Within r²SCAN, W solute at the (11-21)[1-100] symmetrical tilt grain boundary in hcp Ru (replacing Ru at the grain-boundary plane, solute density 1/0.84 nm⁻²) (remark: this method missed its lab check) is found to have a segregation energy from a substitutional site in bulk Ru (negative if bound) of -0.13 eV.